We ran PBEsol+D3 on Bi incorporated on the Te sublattice in CdHgMg2Te4 (#82) (1 in 16) (remark: doubtful) and found that its total magnetic moment per cell is 1 μB and its largest on-site spin moment is 0.429 μB.

When Pb incorporated on the Sn sublattice (site 2 of 2) in GeO4Sn (#47) (1 in 6) is calculated with r²SCAN+SOC, the substitution energy is 3.64 eV.

We ran HSE06 on P incorporated on the Se sublattice in a sheet of Ni2S3Se (1 in 6) and found that its computed max. energy gap near EF is 0.704 eV and its computed gap between the highest occupied and lowest unoccupied levels is 0.000 eV.

We ran MACE-MPA-0 (machine-learned potential) on a (10-10) slab of SiTi5 (#155) (4.3 Å film) and found that its surface energy γ is 1.71 J m⁻².